With optB88-vdW//r2SCAN+rVV10, we obtain for (cyclopentadienyl)trimethoxohafnium adsorbed on a full inhibitor layer of bis(dimethylamino)dimethylsilane (bound by SiMe2(NMe2)2 + H* → SiC4H12N* + C2H7N; 2.1 per nm²) on a-SiO$_{2}$ (4.1 OH/nm²) (1.45 nm² surface unit cell) (remark: not checked against measurements; one patch of a glass that a learned potential made; the slab has a lower form) an energy of molecular adsorption, with negative values meaning bound of -1.04 eV. Calculations on gaseous MoSCl (name: chlorosulfidomolybdenum) with ωB97X-D3(BJ) yield a ZPE correction of 0.066 eV.